Computed values

When the W_Hf–La_Zr pair in HfZrO4 (HZO) in Pc (polar orthorhombic phase, Hf and Zr in alternate (001) planes, charge +1, atom: W with 7 O at 1.84 to 2.28 Å, part of the defect) is calculated with PBEsol ΔSCF on r²SCAN geometries (remark: such values missed their lab check, which had only other elements), the ΔEB(W 4f) relative to W_Hf (q = +2) is -0.22 eV.